{"formula": "Ni3Bi2Se2", "sg": "R-3m", "xc": "r2SCAN", "unscreened plasma energy of the conduction electrons [eV]": 4.78, "unscreened plasma energy (minimum over polarisation directions) [eV]": 4.71, "lowest plasmon energy ħω_pl [eV]": 18.52, "solar-weighted absorptance of an optically thick sample [%]": 41, "visible light transmittance of a 10 nm film [%]": 19, "width of the hyperbolic region [eV]": 0.00}
{"formula": "Ba3PdAu", "sg": "C2/m", "xc": "r2SCAN", "unscreened plasma energy of the conduction electrons [eV]": 2.54, "unscreened plasma energy (minimum over polarisation directions) [eV]": 2.43, "lowest plasmon energy ħω_pl [eV]": 8.68, "solar-weighted absorptance of an optically thick sample [%]": 50, "visible light transmittance of a 10 nm film [%]": 48, "width of the hyperbolic region [eV]": 0.00}
{"formula": "Y2Ir3AuSi4", "sg": "P-4m2", "xc": "r2SCAN", "unscreened plasma energy of the conduction electrons [eV]": 4.30, "unscreened plasma energy (minimum over polarisation directions) [eV]": 2.35, "lowest plasmon energy ħω_pl [eV]": 18.72, "plasmonic FOM (−Re ε/Im ε) at 633 nm": 0.35, "solar-weighted absorptance of an optically thick sample [%]": 41, "visible light transmittance of a 10 nm film [%]": 38}
{"formula": "Mg3IrIn", "sg": "P2_1/m", "xc": "r2SCAN", "unscreened plasma energy of the conduction electrons [eV]": 4.81, "unscreened plasma energy (minimum over polarisation directions) [eV]": 3.87, "lowest plasmon energy ħω_pl [eV]": 12.84, "plasmonic FOM (−Re ε/Im ε) at 633 nm": 0.09, "solar-weighted absorptance of an optically thick sample [%]": 39, "visible light transmittance of a 10 nm film [%]": 24}
{"formula": "Hf5MnRh4", "sg": "P4/mmm", "xc": "r2SCAN", "unscreened plasma energy of the conduction electrons [eV]": 5.14, "unscreened plasma energy (minimum over polarisation directions) [eV]": 3.03, "lowest plasmon energy ħω_pl [eV]": 12.63, "plasmonic FOM (−Re ε/Im ε) at 633 nm": 0.04, "solar-weighted absorptance of an optically thick sample [%]": 43, "visible light transmittance of a 10 nm film [%]": 32}
{"formula": "Mg4Pt2In3", "sg": "C2/m", "xc": "r2SCAN", "unscreened plasma energy of the conduction electrons [eV]": 5.04, "unscreened plasma energy (minimum over polarisation directions) [eV]": 4.13, "lowest plasmon energy ħω_pl [eV]": 12.71, "plasmonic FOM (−Re ε/Im ε) at 633 nm": 0.56, "solar-weighted absorptance of an optically thick sample [%]": 32, "visible light transmittance of a 10 nm film [%]": 23}
{"formula": "CaYPd2In4", "sg": "Amm2", "xc": "r2SCAN", "unscreened plasma energy of the conduction electrons [eV]": 4.23, "unscreened plasma energy (minimum over polarisation directions) [eV]": 3.98, "lowest plasmon energy ħω_pl [eV]": 12.00, "plasmonic FOM (−Re ε/Im ε) at 633 nm": 0.20, "solar-weighted absorptance of an optically thick sample [%]": 41, "visible light transmittance of a 10 nm film [%]": 26}
{"formula": "YPdPtAl", "sg": "P6_3mc", "xc": "r2SCAN", "unscreened plasma energy of the conduction electrons [eV]": 4.75, "unscreened plasma energy (minimum over polarisation directions) [eV]": 4.02, "lowest plasmon energy ħω_pl [eV]": 13.02, "plasmonic FOM (−Re ε/Im ε) at 633 nm": 0.66, "solar-weighted absorptance of an optically thick sample [%]": 37, "visible light transmittance of a 10 nm film [%]": 46}
{"formula": "Y2NiIrAl", "sg": "Imm2", "xc": "r2SCAN", "unscreened plasma energy of the conduction electrons [eV]": 4.01, "unscreened plasma energy (minimum over polarisation directions) [eV]": 2.53, "lowest plasmon energy ħω_pl [eV]": 14.03, "plasmonic FOM (−Re ε/Im ε) at 633 nm": 0.02, "solar-weighted absorptance of an optically thick sample [%]": 42, "visible light transmittance of a 10 nm film [%]": 28}
{"formula": "BaMg3Ag", "sg": "P2_1/m", "xc": "r2SCAN", "unscreened plasma energy of the conduction electrons [eV]": 3.65, "unscreened plasma energy (minimum over polarisation directions) [eV]": 3.59, "lowest plasmon energy ħω_pl [eV]": 9.11, "plasmonic FOM (−Re ε/Im ε) at 633 nm": 0.86, "solar-weighted absorptance of an optically thick sample [%]": 29, "visible light transmittance of a 10 nm film [%]": 31}
{"formula": "Pd4Au3Zn", "sg": "I4/mmm", "xc": "r2SCAN", "unscreened plasma energy of the conduction electrons [eV]": 5.29, "unscreened plasma energy (minimum over polarisation directions) [eV]": 5.14, "plasmonic FOM (−Re ε/Im ε) at 633 nm": 0.47, "solar-weighted absorptance of an optically thick sample [%]": 35, "visible light transmittance of a 10 nm film [%]": 27, "width of the hyperbolic region [eV]": 0.00}
{"formula": "ScPd3In2", "sg": "P4/mmm", "xc": "r2SCAN", "unscreened plasma energy of the conduction electrons [eV]": 5.83, "unscreened plasma energy (minimum over polarisation directions) [eV]": 5.16, "lowest plasmon energy ħω_pl [eV]": 11.86, "plasmonic FOM (−Re ε/Im ε) at 633 nm": 0.30, "solar-weighted absorptance of an optically thick sample [%]": 39, "visible light transmittance of a 10 nm film [%]": 37}